[ωB97M-V//r2SCAN+rVV10] amorphous HfO2 with 6.7 OH per nm², reaction O-H* + Hf(NMe2)4 → O-Hf(NMe2)3* + HNMe2 (Hf(NMe2)4 = tetrakis(dimethylamido)hafnium) at a full inhibitor layer of hexamethyldisilazane (bound by SiMe3(NHSiMe3) + H* → SiC3H9* + SiC3H11N; 2.5 per nm²), less one molecule per cell,, 1.19 nm² cell (remark: not checked against measurements; from a constrained structure, not a true saddle; one patch of a glass that a learned potential made; the top may be a constrained point on the way into the layer): ETS relative to the separated reactants = -1.03 eV, ΔE‡ shift of the TS level by the inhibitor (inhibited − uninhibited, best site on each) = 1.09 eV
[HSE] hexagonal boron nitride, H-vacancy pair (H_i–Vac_B), at the measured lattice, charge 0, spin 1, about C2v symmetry, nucleus: H with 1 N at 1.02 Å, part of the defect, 1.96 Å from the atom with the most spin: eigenvalue of A(¹H) closest to zero = -8.21 MHz, ¹H A-tensor principal component of second-largest magnitude = 11.7 MHz, largest-magnitude eigenvalue of A(¹H) = -27.9 MHz
[ωB97M-V//r2SCAN+rVV10] amorphous Si3N4 with 4.3 NH2 and 4.3 NH per nm², reaction N-H* + HfCl4 → N-HfCl3* + HCl at a full inhibitor layer of methanesulfonic acid (bound by MeSO3H + NH2* → CH3SO3* + NH3; 3.4 per nm²), less one molecule per cell,, 1.16 nm² cell (remark: not checked against measurements; its edge-sharing tetrahedra may be unusually reactive; one patch of a glass that a learned potential made; the slab has a lower form): energy change of reaction from isolated reactants to adsorbed products = -0.80 eV, overall reaction energy, separated reactants to separated products = -0.35 eV
[ωB97X-D3(BJ)] gaseous CHF2O, name: difluoromethoxy radical: Hirshfeld charge on each F atom = -0.10 e, Hirshfeld group charge of CH = 0.27 e, charge on the O atom from Hirshfeld population analysis (HPA) = -0.07 e, Hirshfeld spin on each F = 0.02, Hirshfeld spin on the CH unit = 0.13, unpaired spin population on oxygen from Hirshfeld analysis = 0.84
[r²SCAN] cubic hafnium monocarbide [Fm-3m, No. 225], H in an interstitial position, p(H2) = 1 bar, compound formation neglected (remark: not checked against measurements): log₁₀ solubility of H (H/host atomic ratio) at 100 °C = -15.4, log₁₀ solubility of H (H/host atomic ratio) at 400 °C = -9.9, log₁₀ solubility of H (H/host atomic ratio) at 800 °C = -7.4
[r²SCAN] C-type scandium(III) oxide, oxygen divacancy (Vac_O–Vac_O), charge 0, atom: O with 4 Sc at 2.10 to 2.15 Å, 2.7 Å from the defect (remark: leaves out electrons in basins with no nucleus): net Bader charge on O in the ground state = -1.40 e, Bader charge difference Δq of O (defective minus pristine crystal) = -0.02 e
[HSE] wurtzite InN [P63mc], C on In's site, with the pure elements as reservoirs (remark: an unsure finite-size correction; not checked against measurements): midgap formation energy = 2.87 eV, stable charge state q at midgap EF = 1 e, energy of formation for net charge +1 with the electron chemical potential at the VBM = 2.53 eV
[LDA] zinc blende GaN doped with 41.7% Lu on the cation sites, zero stress, one Ga28Lu20N48 special quasirandom structure (SQS) (remark: not checked against measurements): a = 4.695 Å
[r2SCAN ΔSCF on r2SCAN+rVV10 geometries] amorphous InGaZnO4 bearing 6.9 OH groups per square nanometer, Cl atom (bonded to Ga of the surface) of reacted Si2Cl6 (split into Cl5Si2 (on O) and Cl (on Ga)), adsorbed at an areal density of 0.86/nm² (remark: not checked against measurements; one small patch, and a learned potential made the glass; the surface is metastable, as it has a lower form; other products may be lower): EB(Cl 2p3/2) − EB(Cl 2p3/2, Cl bonded to Si in Si2Cl6 gas) = -2.94 eV, Cl 2p3/2 binding-energy shift excluding final-state relaxation, relative to Cl bound to Si in gaseous Si2Cl6 = -1.82 eV, Cl 2p3/2 final-state shift (screening part only) vs. Si-bonded Cl in Si2Cl6(g) = -1.12 eV
[ωB97M-V/C-PCM//B3LYP-D4 with no outer waters and a literature proton hydration energy] deprotonation of [Fe(H3SiO4)(H2O)5]²⁺ in water to give [Fe(H3SiO4)(OH)(H2O)4]⁺ and H⁺, ligand, in any protonation state: silicate (remark: the same calculation in ωB97M-V/SMD missed its lab check): −log₁₀ Ka (T = 25 °C) = -5.8
[r2SCAN ΔSCF on r2SCAN+rVV10 geometries] OCH3-terminated α-cristobalite SiO2(101) (4.9 OCH3/nm²), surface Si atom (bonded to 4 O; 3.3 Å below the surface's top heavy atom; one of 4 alike) (remark: its lab check passed, but had no case like this): Si 2p3/2 CEBE (vs. vacuum, calibrated to one measured line) = 107.61 eV
[r2SCAN ΔSCF on r2SCAN+rVV10 geometries] clean (0001) surface of ruthenium, C atom (bonded to 2 H, C and S) of intact adsorbed EtSH, adsorbed at an areal density of 0.99/nm² (remark: its lab check passed, but had no case like this; at best metastable, as a reacted form is lower): C 1s BE (vs. EF, one-point calibration to experiment) = 285.02 eV